Computed values

Q: What does vdW-DF-cx give for the neutral point defect N_i in IrRh2Al8 (space group P1) (33-atom supercell, elemental reference states) (remark: doubtful: it includes the strain energy of another functional's geometry)?
A: The formation energy E_f is -0.27 eV.

Task: estimate the HSE06 hybrid DFT result for the neutral point defect Ga_i in YRh2GaSi (space group P4/nmm) (30-atom supercell, elemental reference states) (remark: doubtful: it includes the strain energy of another functional's geometry).
Answer: formation energy E_f 2.06 eV

Q: What does r2SCAN meta-GGA give for the neutral point defect Vac_Zr in ZrIr2In (space group P4/mmm) (32-atom supercell, elemental reference states)?
A: The formation energy E_f is 2.86 eV.

Task: estimate the OFR2 result for the neutral point defect Nb_Ti in Ti4Nb4Rh (space group I4/mmm) (27-atom supercell, elemental reference states) (remark: doubtful: it includes the strain energy of another functional's geometry).
Answer: formation energy E_f 0.02 eV

Q: What does r2SCAN meta-GGA give for a neutral Al vacancy in CaScPt2Al (space group I-4m2) (45-atom cell, from the pure elements)?
A: The formation energy E_f is 1.99 eV.

Task: estimate the PBEsol+D3 result for the neutral point defect Vac_In (site 1 of 4) in In4Al3As6Sb (space group Cm) (42-atom supercell, elemental reference states) (remark: doubtful: it includes the strain energy of another functional's geometry).
Answer: formation energy E_f 3.38 eV

Q: What does PET-OMAD-S (machine-learned potential) give for a neutral Te interstitial in Sc3Te4 (space group Pbam) (28-atom cell, Sc-rich)?
A: The formation energy E_f is 4.21 eV.

Task: estimate the r²SCAN+SOC result for a neutral Ir vacancy in VIr2Co (space group P4/mmm) (32-atom cell, from the pure elements).
Answer: formation energy E_f 3.10 eV

Q: What does HSE06 hybrid DFT give for the neutral point defect Vac_Pd in NbPdCu4 (space group F-43m) (24-atom supercell, elemental reference states) (remark: doubtful: it includes the strain energy of another functional's geometry)?
A: The formation energy E_f is 3.59 eV.

Task: estimate the DFT (PBEsol) result for the neutral point defect Vac_Br in YTlGeBr6 (space group P312) (27-atom supercell, elemental reference states).
Answer: formation energy E_f 3.20 eV

Q: What does r²SCAN+SOC give for the neutral point defect Vac_Zn in Pt5Pd2Zn (space group C2/m) (32-atom supercell, elemental reference states) (remark: doubtful: it includes the strain energy of another functional's geometry)?
A: The formation energy E_f is 2.14 eV.

Q: What does r2SCAN meta-GGA give for the neutral point defect Zn_Si (site 2 of 3) in Ru6ZnSi5 (space group C2/m) (24-atom supercell, elemental reference states)?
A: The formation energy E_f is 1.11 eV.

Task: estimate the PET-OMAD-S (machine-learned potential) result for the neutral point defect H_i in WTi2C2Si (space group P3m1) (48-atom supercell, elemental reference states).
Answer: formation energy E_f 0.23 eV

Task: estimate the optB88-vdW result for the neutral point defect Al_In (site 1 of 2) in Sc4In2AlN7 (space group Imm2) (28-atom supercell, elemental reference states) (remark: doubtful: it includes the strain energy of another functional's geometry).
Answer: formation energy E_f -3.34 eV

Q: What does r2SCAN meta-GGA give for the neutral point defect Nb_Ta (next to 8 Ta) in Ta8Nb (space group I4/mmm) (Nb-rich case, periodic cell with 27 atoms)?
A: The formation energy E_f is -0.03 eV.

Task: estimate the optB88-vdW result for the neutral point defect Vac_Sn in In5Sn2 (space group C2/m) (In-rich case, periodic cell with 28 atoms) (remark: doubtful: it includes the strain energy of another functional's geometry).
Answer: formation energy E_f 0.07 eV